{"formula": "InGaP2", "sg": "No. 156", "xc": "PET-OMat-S+D3(BJ) (machine-learned potential)", "lattice thermal conductivity at 300 K, averaged over x, y and z [W m-1 K-1]": 39.41, "κL (⊥ c, 300 K) [W m-1 K-1]": 41.57, "lattice thermal conductivity in the c direction at 300 K [W m-1 K-1]": 35.11, "mean κ_lat of the monoisotopic crystal at T = 300 K [W m-1 K-1]": 40.52}
{"formula": "Mg3RhCu2", "sg": "No. 123", "xc": "GGA-PBEsol", "second-order elastic constant C33 [GPa]": 106.5, "second-order elastic constant C44 [GPa]": 68.79, "Poisson's ratio from the Hill-averaged bulk and shear moduli": 0.298, "polycrystalline longitudinal sound velocity [km s⁻¹]": 5.080, "vt (polycrystal) [km s⁻¹]": 2.727, "ΘD (elastic) [K]": 368.0}
{"formula": "MgPtPdSn", "sg": "No. 216", "case": "at the lattice parameters of MgPtPdAl", "xc": "HSEsol", "D(E) averaged from about 0.2 eV below to about 0.2 eV above EF [states/eV per atom]": 0.254, "mean magnitude of the group velocity on the Fermi surface [10⁵ m/s]": 12.67}
{"formula": "Ti2TaMo3", "sg": "Cmmm", "case": "+1% uniaxial strain along [100]", "xc": "r2SCAN+SOC", "D(E) averaged from about 0.2 eV below to about 0.2 eV above EF [states/eV per atom]": 1.439, "energy relative to the unstrained structure [meV atom⁻¹]": 0.271, "uniaxial normal stress (compression negative) [GPa]": 0.629}
{"formula": "Ga4Se3S5", "sg": "P1", "xc": "r²SCAN", "remark": "without LO-TO splitting", "top zone-centre optical mode [cm⁻¹]": 406}
{"formula": "CuAgZnGeS4", "sg": "No. 82", "case": "[110], [001] shear strain component = +3.38%", "xc": "r²SCAN", "theoretical bandgap [eV]": 0.72}
{"formula": "HfV2PtS8", "sg": "C2/m", "xc": "GGA-PBEsol", "ΔHf [eV atom⁻¹]": -0.87}
{"formula": "Hf2ZrTi3N6", "sg": "No. 12", "case": "at a pressure of 6 GPa", "xc": "GGA-PBEsol", "remark": "without LO-TO splitting", "top zone-centre optical mode [cm⁻¹]": 578}
{"formula": "NaLiSnF6", "sg": "P312", "case": "on the lattice of NaLiTiF6", "xc": "GGA-PBEsol", "theoretical bandgap [eV]": 5.33}
{"formula": "ZnInAlSe4", "sg": "No. 82", "xc": "r2SCAN+rVV10", "me* [m_e]": 0.18}
{"formula": "HfZr3C2N2", "sg": "No. 65", "xc": "PET-OMAD-S (machine-learned potential)", "incompressibility [GPa]": 233}
{"formula": "SnHg4Se4Te", "sg": "No. 119", "xc": "r²SCAN", "remark": "without LO-TO splitting", "top zone-centre optical mode [cm⁻¹]": 163}